## GaAlBN3 (Cc), neutral Al_N defect (site 1 of 3), 36-atom cell, from the pure elements
hybrid DFT (HSE06) results
ΔEf: 9.2 eV

## Y3NiAl3 (P-1), neutral Ni_i defect, 28-atom cell, from the pure elements
optB88-vdW results
remark: doubtful: it includes the strain energy of another functional's geometry
ΔEf: 0.0 eV

## Ca3LaAl8 (R3m), neutral Va_Ca defect (next to 12 Al, 1 Ca and 3 La), 48-atom cell, from the pure elements
vdW-DF-cx results
remark: doubtful: it includes the strain energy of another functional's geometry
ΔEf: 2.2 eV

## Sb6SeTe8, neutral Va_Sb defect (next to 1 Se and 5 Te) in a sheet, 30-atom cell, from the pure elements
hybrid DFT (HSE06) results
remark: doubtful: it includes the strain energy of another functional's geometry
ΔEf: 1.6 eV

## MgZrPd (P31m), neutral Va_Mg defect, 27-atom cell, from the pure elements
DFT (PBEsol) results
ΔEf: 0.1 eV

## MgZrPdZn (F-43m), neutral Zr_Mg defect, 32-atom cell, from the pure elements
DFT (PBEsol) results
ΔEf: 0.6 eV

## TlGeSbBr6 (P312), neutral Br interstitial, 27-atom cell, from the pure elements
DFT (r2SCAN) results
ΔEf: 0.7 eV

## In2S (diindium sulfide) (R-3m), neutral In_i defect, 24-atom cell, In-rich
DFT (r2SCAN) results
remark: doubtful: it includes the strain energy of another functional's geometry
ΔEf: 1.0 eV

## GeFCl (P1), neutral Ge_i defect, 36-atom cell, from the pure elements
hybrid DFT (HSE06) results
remark: doubtful: it includes the strain energy of another functional's geometry
ΔEf: 2.2 eV

## Cd4Zn3S5Te2 (R3m), neutral Va_S defect (site 3 of 5), 42-atom cell, from the pure elements
SOGGA results
remark: doubtful: it includes the strain energy of another functional's geometry
ΔEf: 2.7 eV

## In2GaN3 (P-4m2), neutral Va_N defect (site 1 of 3), 48-atom cell, from the pure elements
DFT (PBEsol) results
ΔEf: 2.0 eV

## K2MgC2O6 (R-3m), neutral Va_C defect, 44-atom cell, from the pure elements
DFT (LDA) results
remark: doubtful: it includes the strain energy of another functional's geometry
ΔEf: 10.5 eV

## Sn3PtS8 (R-3m), neutral Pt_S defect (next to 3 Sn), 24-atom cell, from the pure elements
DFT (LDA) results
remark: doubtful: it includes the strain energy of another functional's geometry
ΔEf: 1.9 eV

## MoNi9Ga2 (P4/mmm), neutral Va_Ni defect (site 1 of 4), 48-atom cell, from the pure elements
PET-OMat-S (machine-learned potential) results
ΔEf: 2.0 eV

## HfZrS4, neutral Va_Zr defect in a sheet, 24-atom cell, from the pure elements
DFT (r2SCAN) results
ΔEf: 8.1 eV

## Sn5Ge2Si5 (P3m1), neutral Si vacancy (site 3 of 5), 36-atom cell, from the pure elements
r2SCAN+SOC results
remark: doubtful: it includes the strain energy of another functional's geometry
ΔEf: 1.9 eV

## TaNbV2O10 (P1), neutral Va_V defect (5-fold site), 28-atom cell, from the pure elements
SOGGA results
remark: doubtful: it includes the strain energy of another functional's geometry
ΔEf: 11.6 eV

## chalcopyrite ZnGeSb2, neutral Va_Zn defect, 32-atom cell, from the pure elements
PET-MAD-S 1.6 (machine-learned potential) results
ΔEf: 1.5 eV

## NiAuSn4 (P4/mmm), neutral C interstitial, 24-atom cell, from the pure elements
SevenNet-0 (machine-learned potential) results
ΔEf: 3.0 eV

## Mo15Co (Pm-3m), neutral Va_Mo defect (site 1 of 4), 32-atom cell, Mo-rich
DFT (PBEsol) results
ΔEf: 2.9 eV

## BaAg10Zn2 (P-1), neutral H_i defect, 26-atom cell, from the pure elements
rev-vdW-DF2 results
remark: doubtful: it includes the strain energy of another functional's geometry
ΔEf: 0.3 eV

## CdVO3 (Pnma), neutral O vacancy (1-fold site), 40-atom cell, from the pure elements
r2SCAN+D3(BJ) results
remark: doubtful: it includes the strain energy of another functional's geometry
ΔEf: 5.1 eV

## KThCuS3 (Cmcm), neutral Cu_S defect (5-fold site), 36-atom cell, from the pure elements
hybrid DFT (HSE06) results
remark: doubtful: it includes the strain energy of another functional's geometry
ΔEf: 5.0 eV

## Pb2Sn2Se3Te (Pmmm), neutral Va_Te defect, 32-atom cell, from the pure elements
DFT (r2SCAN) results
ΔEf: 2.0 eV